r²SCAN predicts that rhombohedral ZrNb₂C₂ (R-3m) has a formation energy of -0.75 eV per atom.